DFT results

According to PBEsol, GeSiP2 [Cm] (+3% biaxial strain in the (010) plane) has a longest Si bond length in the first coordination shell of 2.456 angstrom and an ε_⊥ (normal to the (010) plane) of -0.902 %.
At the PBE level, open-framework Si (Si24) [Cmcm] ((001) plane strained biaxially by -0.75%) shows a longest Si bond length in the first coordination shell of 2.391 angstrom and an ε_⊥ (normal to the (001) plane) of 0.421 %.
According to PBEsol, Co3GeSi2 [Cmmm] (-2% biaxial strain in the (010) plane) has a longest Si bond length in the first coordination shell of 2.842 angstrom and an ε_⊥ (normal to the (010) plane) of 2.700 %.
According to PBEsol, orthorhombic ordered Sn0.5Ge1.5SiN4 [Imm2] ((001) plane strained biaxially by +1%) has a longest Si bond length in the first coordination shell of 1.983 angstrom and an ε_⊥ (normal to the (001) plane) of -0.958 %.
According to PBEsol, monoclinic SnSi6Ge7 [C2] ((100) plane strained biaxially by +1%) has a longest Si bond length in the first coordination shell of 2.432 angstrom and an ε_⊥ (normal to the (100) plane) of -0.693 %.
According to PBE, β-Lu2Si2O7 ((001) plane strained biaxially by +3%) has a longest Si bond length in the first coordination shell of 1.654 angstrom and an ε_⊥ (normal to the (001) plane) of -3.165 %.
At the PBEsol level, monoclinic ordered SnGe0.5Si1.5N4 [Pm] ((001) plane strained biaxially by +1%) shows a longest Si bond length in the first coordination shell of 1.807 angstrom.
At the PBEsol level, HfTi3Si4 [Pm] (+2.4% uniaxial strain along [001]) shows a longest Si bond length in the first coordination shell of 2.861 angstrom and a strain averaged over the two transverse directions of -0.645 %.
According to LDA, orthorhombic WCrSi4 [Cmmm] ((001) plane strained biaxially by -1.6%) has a longest Si bond length in the first coordination shell of 2.563 angstrom and an ε_⊥ (normal to the (001) plane) of 0.583 %.
According to PBE, TiSiO4 [Cmmm] (+2% uniaxial strain along [001]) has a longest Si bond length in the first coordination shell of 1.842 angstrom and a strain averaged over the two transverse directions of -0.627 %.
At the PBEsol level, orthorhombic Si3GeSn2 [Imm2] (+1.5% uniaxial deformation along [010]) shows a longest Si bond length in the first coordination shell of 2.578 angstrom and a strain averaged over the two transverse directions of -0.410 %.
At the PBE level, monoclinic ordered Sn0.5Ge0.25Si0.25O2 [P2/m] ((001) plane strained biaxially by +2.25%) shows a longest Si bond length in the first coordination shell of 1.933 angstrom and an ε_⊥ (normal to the (001) plane) of -2.441 %.
According to PBEsol, monoclinic Co2PtNiSi4 [Pm] (pressure: 6 GPa) has a longest Si bond length in the first coordination shell of 2.672 angstrom and a volumetric change of -2.773 %.
According to PBEsol, FeB-type TiSi (-0.5% uniaxial deformation along [010]) has a longest Si bond length in the first coordination shell of 2.746 angstrom and a strain averaged over the two transverse directions of 0.149 %.
According to PBEsol, WMoSi4 [P2] (-1.6% biaxial strain in the (010) plane) has a longest Si bond length in the first coordination shell of 2.683 angstrom and an ε_⊥ (normal to the (010) plane) of 0.829 %.
At the r2SCAN level, monoclinic ordered Sn0.4Si0.6 [Cm] ((001) plane strained biaxially by +2%) shows a longest Si bond length in the first coordination shell of 2.642 angstrom and an ε_⊥ (normal to the (001) plane) of -1.285 %.
According to PBE, GeSi3O8 [Immm] has a longest Si bond length in the first coordination shell of 1.897 angstrom.
According to PBE, MnP-type PdSi [Pnma] ((001) plane strained biaxially by +0.75%) has a longest Si bond length in the first coordination shell of 2.804 angstrom and an ε_⊥ (normal to the (001) plane) of -0.793 %.
According to PBEsol, W2MoSi6 [C2/m] (-0.75% uniaxial strain along [100]) has a longest Si bond length in the first coordination shell of 2.626 angstrom and a strain averaged over the two transverse directions of 0.133 %.
According to PBE, orthorhombic ordered Si0.5Ge0.5 [Pnma] (+2% uniaxial deformation along [010]) has a longest Si bond length in the first coordination shell of 2.444 angstrom and a strain averaged over the two transverse directions of -0.345 %.
According to PBE, monoclinic GeSiN2O [P21] ((100) plane strained biaxially by -3%) has a longest Si bond length in the first coordination shell of 1.737 angstrom and an ε_⊥ (normal to the (100) plane) of 1.550 %.
At the PBEsol level, orthorhombic NiSi [Pmmn] ((100) plane strained biaxially by +1.2%) shows a longest Si bond length in the first coordination shell of 2.372 angstrom and an ε_⊥ (normal to the (100) plane) of -1.962 %.
According to PBE, orthorhombic ordered HfSn0.5Si0.25Ge0.25O4 [Pmmm] (-1% uniaxial deformation along [010]) has a longest Si bond length in the first coordination shell of 1.910 angstrom and a strain averaged over the two transverse directions of 0.186 %.
At the PBEsol level, monoclinic ordered Sn0.25Ge0.5Si0.25O2 [P2/m] ((001) plane strained biaxially by +1%) shows a longest Si bond length in the first coordination shell of 1.866 angstrom and an ε_⊥ (normal to the (001) plane) of -1.109 %.
According to PBEsol, monoclinic ordered Li2Si0.5Ge0.5O3 [Cm] (-1.2% uniaxial deformation along [001]) has a longest Si bond length in the first coordination shell of 1.699 angstrom and a strain averaged over the two transverse directions of 0.336 %.
At the PBEsol level, TiPdSi2 [Pmc21] (+1.5% biaxial strain in the (001) plane) shows a longest Si bond length in the first coordination shell of 2.824 angstrom and an ε_⊥ (normal to the (001) plane) of -2.043 %.
According to PBEsol, monoclinic Ti3PtSi4 [Pm] ((001) plane strained biaxially by -0.8%) has a longest Si bond length in the first coordination shell of 2.808 angstrom and an ε_⊥ (normal to the (001) plane) of 1.172 %.
At the r2SCAN level, ZrWSi2 [Pmmm] (at 3 GPa) shows a longest Si bond length in the first coordination shell of 3.015 angstrom and a volumetric change of -1.774 %.
At the PBE level, orthorhombic ZnSiN2 [Pna21] (-1.5% uniaxial strain along [010]) shows a longest Si bond length in the first coordination shell of 1.762 angstrom and a strain averaged over the two transverse directions of 0.373 %.
At the PBEsol level, γ-Li2BeSiO4 shows a longest Si bond length in the first coordination shell of 1.649 angstrom.
According to PBE, orthorhombic ordered Zr0.5Ti0.5GeSi [F222] ((001) plane strained biaxially by -1.5%) has a longest Si bond length in the first coordination shell of 2.912 angstrom and an ε_⊥ (normal to the (001) plane) of 0.445 %.
At the PBE level, monoclinic ordered Ge0.25Si0.75 [P2/m] (-1% uniaxial deformation along [100]) shows a longest Si bond length in the first coordination shell of 2.423 angstrom and a strain averaged over the two transverse directions of 0.140 %.